First-principles data

We ran r²SCAN on interstitial O near SiO2-covered polar faces of Al0.25Ga0.75N (0.3 Å into the amorphous SiO2 from interface 2, the N face, (000-1), of Al0.25Ga0.75N against SiO2, bonded to 1 Ga + 1 O + 1 Si at charge +2, bonded to 1 Ga + 1 Si at charge -2) (remark: one site in one model; the defect moves or rebonds away from this site; not converged with the cell's size; an unsure charge correction; its depth differs with its charge; the same calculation in HSE06 missed its lab check) and found that its energy of the 0/-2 transition level relative to the valence-band edge of Al0.25Ga0.75N is 1.43 eV.
When Ga on Si's site near the interface of Si3N4 on the polar faces of Al0.25Ga0.75N (1.7 Å into the amorphous Si3N4 from interface 1, the metal face, (0001), of Al0.25Ga0.75N against Si3N4, at a site bonded to 4 N) is calculated with HISS (remark: one site in one model; the same calculation in HSE06 missed its lab check), the energy of the 0/-1 transition level relative to the valence-band edge of Al0.25Ga0.75N is 1.53 eV.
We ran HSE06 on the V_N + 2H defect close to the Al2O3/Al0.25Ga0.75N(0001) interface (Al2O3/Al0.25Ga0.75N interface 1, gallium-polar (0001) orientation of the Al0.25Ga0.75N, 1.5 Å into the Al0.25Ga0.75N) (remark: one site in one model; a metastable level; this method missed its lab check) and found that its energy of the +1/0 transition level relative to the valence-band edge of Al0.25Ga0.75N is 3.34 eV and its energy of the 0/-1 transition level relative to the valence-band edge of Al0.25Ga0.75N is 2.69 eV.